Formula  System  Theory  Remark  Result
bare copper(111)  reaction RuCpEt(CO)2 → Ru(C5H5)Et(CO)* + CO* (RuCpEt(CO)2 = dicarbonyl(cyclopentadienyl)(ethyl)ruthenium) at a full inhibitor layer of butanethiol (bound by BuSH → C4H9S* + ½ H2; 6.1 per nm²), 1.48 nm² cell, gas at 10 Pa  transition-state theory on rev-vdW-DF2//r²SCAN+rVV10  not checked against measurements; a surface atom is drawn up, over an unknown barrier; from a constrained structure, not a true saddle; its electronic state is in doubt; the final products' energy is unknown; with estimated vibrations  log10 of net reaction events per site per second at 150 °C, disregarding competing reactions -42.9; log10 of net reaction events per site per second at 250 °C, disregarding competing reactions -35.1; log10 of net reaction events per site per second at 350 °C, disregarding competing reactions -29.7
disordered RuO2 layer on Ru(0001), with 3.8 OH per nm² (a model of ruthenium's native oxide)  reaction O-H* + WF6 → O-WF5* + HF, 1.57 nm² cell, gas at 10 Pa  transition-state theory on r²SCAN+rVV10  this method missed its lab check on sticking probabilities; a lower path may exist; includes a rearrangement of the surface; one patch of a glass that a learned potential made; other bonds change too  log10 of net reaction events per site per second at 150 °C, disregarding competing reactions 0.3
clean, unfunctionalized surface of amorphous HfO2  reaction Ru(tmm)(CO)3 → RuC7H6O3* (in which its C bonds to the surface's O; Ru(tmm)(CO)3 = tricarbonyl(trimethylenemethane)ruthenium), 1.19 nm² cell, gas at 10 Pa  transition-state theory on HSE06-D3(BJ)//r²SCAN+rVV10  r2SCAN+rVV10 missed its lab check on sticking probabilities; one patch of a glass that a learned potential made; the adsorbed molecule has a nearly broken bond; the product can fall back, so it assumes a further step that takes 1 s  log10 of net reaction events per site per second at 150 °C, disregarding competing reactions 1.6; log10 of net reaction events per site per second at 250 °C, disregarding competing reactions -1.6; log10 of net reaction events per site per second at 350 °C, disregarding competing reactions -3.8; log10 of net reaction events per site per second at 450 °C, disregarding competing reactions -5.4
bare tungsten(110)  reaction HfCp(NMe2)3 → C11H22HfN3* + H* (by C-H scission; HfCp(NMe2)3 = (cyclopentadienyl)tris(dimethylamido)hafnium) at a full inhibitor layer of butanethiol (bound by BuSH → C4H9S* + ½ H2; 6.1 per nm²), 1.48 nm² cell, gas at 10 Pa  transition-state theory on optB88-vdW//r²SCAN+rVV10  not checked against measurements; from a constrained structure, not a true saddle; the final products' energy is unknown; with estimated vibrations  log10 of net reaction events per site per second at 150 °C, disregarding competing reactions -102.2; log10 of net reaction events per site per second at 250 °C, disregarding competing reactions -84.0; log10 of net reaction events per site per second at 350 °C, disregarding competing reactions -71.6
bare ruthenium(0001)  reaction [C6H5O3P]H* + Ru(EtCp)2 → [C6H5O3P]Ru(EtCp)* + EtCpH (Ru(EtCp)2 = bis(ethylcyclopentadienyl)ruthenium) at a full inhibitor layer of phenylphosphonic acid (bound by PhPO3H2 → PC6H6O3* + ½ H2; 1.9 per nm²), 1.57 nm² cell, gas at 10 Pa  transition-state theory on optB88-vdW//r²SCAN+rVV10  not checked against measurements; from a constrained structure, not a true saddle; the product can fall back, so it assumes a further step that takes 1 s; with estimated vibrations  log10 of net reaction events per site per second at 150 °C, disregarding competing reactions -3.3; log10 of net reaction events per site per second at 250 °C, disregarding competing reactions -5.3; log10 of net reaction events per site per second at 350 °C, disregarding competing reactions -5.2
bare iridium(111)  reaction Ru(EtCp)2 → Ru(EtCp)* + EtCp* (Ru(EtCp)2 = bis(ethylcyclopentadienyl)ruthenium), 1.02 nm² cell, gas at 10 Pa  transition-state theory on optB88-vdW//r²SCAN+rVV10  r2SCAN+rVV10 missed its lab check on sticking probabilities; a higher saddle may lie on the way; crowded by its periodic images; the adsorbed molecule has a nearly broken bond  log10 of net reaction events per site per second at 150 °C, disregarding competing reactions 4.2; log10 of net reaction events per site per second at 250 °C, disregarding competing reactions 4.0; log10 of net reaction events per site per second at 350 °C, disregarding competing reactions 3.8; log10 of net reaction events per site per second at 450 °C, disregarding competing reactions 3.5
a-Si3N4 with 4.3 NH2/nm² and 4.3 NH/nm²  reaction N-H* + HfCl4 → N-HfCl3* + HCl at a full inhibitor layer of (3-aminopropyl)triethoxysilane (bound by APTES → SiC9H22NO3* + H*; 1.7 per nm²), less one molecule per cell,, 1.16 nm² cell, gas at 10 Pa  transition-state theory on ωB97M-V//r²SCAN+rVV10  not checked against measurements; an unconfirmed saddle; its edge-sharing tetrahedra may be unusually reactive; one patch of a glass that a learned potential made; the separated products may be too high; the slab has a lower form; with estimated vibrations  log10 of net reaction events per site per second at 150 °C, disregarding competing reactions -0.5; log10 of net reaction events per site per second at 250 °C, disregarding competing reactions 2.8; log10 of net reaction events per site per second at 350 °C, disregarding competing reactions 4.0
dimerized Si(100)-(2×1) surface saturated with one H atom per dimer atom  reaction Ru(acac)2(CO)2 → RuC12H14O6* (in which the surface's Si-Si bond parts; Ru(acac)2(CO)2 = bis(acetylacetonato)dicarbonylruthenium), 2.36 nm² cell, gas at 10 Pa  transition-state theory on optB88-vdW//r²SCAN+rVV10  r2SCAN+rVV10 missed its lab check on sticking probabilities; with estimated vibrations  log10 of net reaction events per site per second at 150 °C, disregarding competing reactions -18.9; log10 of net reaction events per site per second at 250 °C, disregarding competing reactions -15.7; log10 of net reaction events per site per second at 350 °C, disregarding competing reactions -13.5; log10 of net reaction events per site per second at 450 °C, disregarding competing reactions -12.2
bare Mo(110)  reaction [C8H17O3P]H* + MoO2Cl2 → [C8H17O3P]MoOCl2(OH)* at a full inhibitor layer of octylphosphonic acid (bound by OctPO3H2 → PC8H18O3* + ½ H2; 5.9 per nm²), less one molecule per cell,, 1.54 nm² cell, gas at 10 Pa  transition-state theory on optB88-vdW//r²SCAN+rVV10  not checked against measurements; an unconfirmed saddle; other bonds change too; the product can fall back, so it assumes a further step that takes 1 s; the reference layer relaxed to a lower form; with estimated vibrations  log10 of net reaction events per site per second at 250 °C, disregarding competing reactions -10.7; log10 of net reaction events per site per second at 400 °C, disregarding competing reactions -11.5; log10 of net reaction events per site per second at 550 °C, disregarding competing reactions -12.0
Si0.5Ge0.5(100), with OH on each dimer's Si and H on its Ge, on alternate sides of the row  reaction O-H* + Ru(EtCp)2 → O-Ru(EtCp)* + EtCpH (Ru(EtCp)2 = bis(ethylcyclopentadienyl)ruthenium), 1.22 nm² cell, gas at 10 Pa  transition-state theory on HSE06-D3(BJ)//r²SCAN+rVV10  r2SCAN+rVV10 missed its lab check on sticking probabilities; an upper limit; one random arrangement of the alloy  log10 of net reaction events per site per second at 150 °C, disregarding competing reactions -16.6; log10 of net reaction events per site per second at 250 °C, disregarding competing reactions -13.8; log10 of net reaction events per site per second at 350 °C, disregarding competing reactions -11.9; log10 of net reaction events per site per second at 450 °C, disregarding competing reactions -10.5
amorphous SiO2 with 4.1 OH per nm²  reaction C8H11O2Si* + H2O → C8H12O3Si + H* at a full inhibitor layer of trimethoxy(phenyl)silane (bound by SiPh(OMe)3 + H* → SiC8H11O2* + CH4O; 2.1 per nm²), 1.45 nm² cell, gas at 10 Pa  transition-state theory on HSE06-D3(BJ)//r²SCAN+rVV10  r2SCAN+rVV10 missed its lab check on layers' densities and losses; a higher saddle may lie on the way; one patch of a glass that a learned potential made; the slab has a lower form  log10 of net reaction events per site per second at 150 °C, disregarding competing reactions -12.4; log10 of net reaction events per site per second at 250 °C, disregarding competing reactions -10.0; log10 of net reaction events per site per second at 350 °C, disregarding competing reactions -8.4; log10 of net reaction events per site per second at 450 °C, disregarding competing reactions -7.2
clean (100)-oriented TiN surface  reaction Mo(cht)(CO)3 → C10H7MoO3* + H* (by C-H scission, on the surface's metal atoms; Mo(cht)(CO)3 = tricarbonyl(cycloheptatriene)molybdenum) at a full inhibitor layer of 3-hexyne (bound by hexyne → C6H9* + ½ H2; 2.8 per nm²), less one molecule per cell,, 1.78 nm² cell, gas at 10 Pa  transition-state theory on optB88-vdW//r²SCAN+rVV10  not checked against measurements; assumes that the H is carried off; from a constrained structure, not a true saddle; its electronic state is in doubt; other bonds change too; with estimated vibrations  log10 of net reaction events per site per second at 150 °C, disregarding competing reactions -6.6; log10 of net reaction events per site per second at 250 °C, disregarding competing reactions -5.8; log10 of net reaction events per site per second at 350 °C, disregarding competing reactions -5.4
Co native oxide surface model: wurtzite CoO(0001), 5.7 OH/nm², all bridging  reaction [C4H9S]* + HfCl4 → Cl* + [C4H9S]HfCl3 at a full inhibitor layer of butanethiol (bound by BuSH + OH* → C4H9S* + H2O; 5.7 per nm²), less one molecule per cell,, 1.40 nm² cell, gas at 10 Pa  transition-state theory on optB88-vdW//r²SCAN+rVV10  not checked against measurements; from a constrained structure, not a true saddle; the constraint may raise the top; the products lie above the transition state; this method nearly closes the oxide's gap; with estimated vibrations  log10 of net reaction events per site per second at 350 °C, disregarding competing reactions -5.5
amorphous Al2O3 with 7.2 OH per nm²  reaction O-H* + MoO2(acac)2 → O-MoO2(acac)* + Hacac (MoO2(acac)2 = bis(acetylacetonato)dioxomolybdenum) at a full inhibitor layer of acetic acid (bound by AcOH + OH* → C2H3O2* + H2O; 5.4 per nm²), less one molecule per cell,, 1.11 nm² cell, gas at 10 Pa  transition-state theory on rev-vdW-DF2//r²SCAN+rVV10  not checked against measurements; one patch of a glass that a learned potential made; the inhibitors move aside, over an unknown barrier; the reference layer relaxed to a lower form; the slab has a lower form; with estimated vibrations  log10 of net reaction events per site per second at 150 °C, disregarding competing reactions -24.5; log10 of net reaction events per site per second at 250 °C, disregarding competing reactions -20.7; log10 of net reaction events per site per second at 350 °C, disregarding competing reactions -18.1
clean c-TaN(100), distorted  reaction RuCpEt(CO)2 → RuC9H10O2* (in which its C bonds to the surface's N; RuCpEt(CO)2 = dicarbonyl(cyclopentadienyl)(ethyl)ruthenium), 1.54 nm² cell, gas at 10 Pa  transition-state theory on rev-vdW-DF2//r²SCAN+rVV10  this method missed its lab check on sticking probabilities; a structure isn't fully relaxed; its electronic state is in doubt; the ideal slab's distortion is peculiar to this cell; the product can fall back, so it assumes a further step that takes 1 s; with estimated vibrations  log10 of net reaction events per site per second at 150 °C, disregarding competing reactions -1.8; log10 of net reaction events per site per second at 250 °C, disregarding competing reactions -1.5; log10 of net reaction events per site per second at 350 °C, disregarding competing reactions -1.2; log10 of net reaction events per site per second at 450 °C, disregarding competing reactions -1.0
amorphous WO3 surface bearing 4.1 OH groups per square nanometer, a model of the native oxide on W metal  reaction C4H10O3P* + H2O → BuPO3H2 + OH* at a full inhibitor layer of butylphosphonic acid (bound by BuPO3H2 + OH* → PC4H10O3* + H2O; 1.4 per nm²), 1.46 nm² cell, gas at 10 Pa  transition-state theory on r²SCAN+rVV10  this method missed its lab check on layers' densities and losses; an approximate top, which may be no true saddle; an unconfirmed saddle; one patch of a glass that a learned potential made; with estimated vibrations  log10 of net reaction events per site per second at 150 °C, disregarding competing reactions -13.4; log10 of net reaction events per site per second at 250 °C, disregarding competing reactions -10.2; log10 of net reaction events per site per second at 350 °C, disregarding competing reactions -8.0; log10 of net reaction events per site per second at 450 °C, disregarding competing reactions -6.4